When N on O's site next to interstitial Cu in monoclinic HfO2 (space group P21/c) (charge -1, spin 1/2, on the O site with 4 Hf at a mean 2.20 Å, about C1 symmetry, nucleus: Hf with 7 O at 2.07 to 2.29 Å and 1 Cu at 2.68 Å, 2.68 Å from the atom with the most spin) is calculated with HSE06 (remark: hardly checked against measurements for such a metal; this charge is never the stable one; the orbital term is left out, and may be large; the isotropic part lacks core polarization), the principal ¹⁷⁷Hf hyperfine value (smallest in size) is 27.6 MHz, the principal ¹⁷⁷Hf hyperfine value (middle in size) is 31.3 MHz and the principal ¹⁷⁷Hf hyperfine value (largest in size) is 54.1 MHz.